Simulation summary

[HISS] CrNa2KO4(100) slab in #121, t_film = 5.7 Å: magnetic moment = 0.1 μB/atom
[HSE06 hybrid DFT] Co2AgCu in R3m: magnetic moment = 1.0 μB/atom
[DFT (PBEsol)] TiNi3Al4 in I4/mmm, (100) surface, 7.7 Å film: magnetic moment = 0.0 μB/atom
[r2SCAN meta-GGA] NbFe2In in Fm-3m, (110) surface, 6.4 Å film: magnetic moment = 1.1 μB/atom
[HISS] ZnMnCr2F8(100) slab in #12, t_film = 10.2 Å (remark: not the ground state): magnetic moment = 1.1 μB/atom
[r2SCAN+rVV10] FeCo5Al6 in Cmmm, (010) surface, 6.0 Å film: magnetic moment = 0.5 μB/atom
[DFT (PBEsol)] IrFe2Zr3(110) slab in #123, t_film = 6.8 Å: magnetic moment = 0.2 μB/atom
[r2SCAN meta-GGA] TaCo3 in P63/mmc, (0001) surface, 8.2 Å film: magnetic moment = 0.6 μB/atom
[DFT (PBEsol)] BiCoRbCl6(11-20) slab in #149, t_film = 10.0 Å: magnetic moment = 0.3 μB/atom
[rVV10] 1T-VSe2 in P-3m1: magnetic moment = 0.3 μB/atom
[DFT-LDA] VTe4 in #125, two-dimensional (2D) nanosheet, 2-layer: magnetic moment = 0.2 μB/atom
[DFT (PBEsol)] CoFe4Mn2 in #160 (remark: doubtful): magnetic moment = 0.5 μB/atom